Computed values

the reaction AlHF* → AlF* + H* on Al-terminated Al3Ti(110) by rev-vdW-DF2 -> d(Al–H) at the transition state for the bond being cleaved 2.49 Å, absolute value of the transition-state imaginary frequency, frozen slab 358 1/cm, transition-state net Bader charge of the adsorbate -0.94 e, ZPE correction to the forward barrier -0.05 eV
surface reaction SiI₄(a) → SiI₃(a) + I(a) on the Si termination of TiSi(210) (unit cell axes b < c < a) by RPBE//rev-vdW-DF2 (remark: not checked against measurements; an adsorbate has partly split) -> energy of reaction with all species adsorbed separately -0.52 eV
beta-ZrF₄ (100), reaction Zr(PMe3)2* + 4 F* → Zr vacancy + ZrF4(PMe3)2(g) at a top Zr atom (originally bonded to 6 F), surface area of 1.54 nm² per cell by RPBE//r²SCAN+rVV10 (remark: not checked against measurements; a state may be metastable) -> energy required for desorption of the etch product -0.55 eV
a-In–Ga–Zn–O with cation ratio In:Ga:Zn = 1:1:4, O atom (bonded to 1 Ga and 2 Zn; 3.97 Å from the defect) at an O vacancy holding one H (charge +1; as H on metal; the missing O was bonded to 1 In and 3 Zn; nearest metals Zn at 1.7 Å, Zn at 1.9 Å, In at 2.2 Å, Zn at 2.5 Å and Ga at 3.6 Å) by HSE06 on r²SCAN geometries (remark: such values missed their lab check; a learned potential made the glass) -> C_Q(¹⁷O) 5.52 MHz
ZrCl₄ on the (101) face of low-cristobalite SiO₂ bearing 4.9 single silanol groups per nm², undissociated, 0.61 molecules/nm² by r²SCAN+rVV10 -> Bader net charge on the adsorbed molecule or its fragments -0.03 e, vacuum level shift upon adsorption 0.71 eV
a-Si₃N₄ with an areal density of 4.3 per nm² for NH₂ and 4.3 per nm² for NH, reaction Mo(CO)6 → MoC6O6(NH2)* (in which the surface's Si-N bond parts, with what it took from the surface in brackets) at a full inhibitor layer of HCOOH (bound by HCOOH + NH2* → CHO2* + NH3; 4.3 per nm²), lateral cell area 1.16 nm², under 10 Pa of gas by transition-state theory on ωB97M-V//r²SCAN+rVV10 (remark: not checked against measurements; its edge-sharing tetrahedra may be unusually reactive; one patch of a glass that a learned potential made; the slab has a lower form; with estimated vibrations) -> log10 of the net rate per site in s⁻¹ at 150 °C, ignoring competing reactions -14.5, log10 of the net rate per site in s⁻¹ at 250 °C, ignoring competing reactions -12.1, log10 of the net rate per site in s⁻¹ at 350 °C, ignoring competing reactions -10.5
amorphous HfO2, reaction Hf-O + H2O → Hf-OH + H-O of one molecule with one Hf-O bond, at one 2.21 Å bond picked as typical, with the attacked Hf bonded to 6 O, and the leaving O to 4 Hf at angles of 92°, 97° and 121° to the bond by r²SCAN+rVV10 (remark: a learned potential made the glass; other bonds change too; rough, as the saddle's unstable mode wasn't resolved) -> change in zero-point energy from the isolated gas molecule and empty glass to the transition state 0.06 eV
Si0.5Ge0.5(100)-(2×1), with one H on each dimer atom, etch step (*Ge)2(*SiH)GeF + HF(g) → (*Ge)(*SiH)GeF2 + *GeH (HF breaking the Ge-Ge back bond), 1.22 nm² cell by rev-vdW-DF2//r²SCAN+rVV10 (remark: r2SCAN+rVV10 missed its lab check on barriers; one random arrangement of the alloy) -> reaction barrier with respect to the adsorbed reactant 1.62 eV, energy of the transition state relative to the isolated reactants 1.12 eV, reverse activation energy 1.11 eV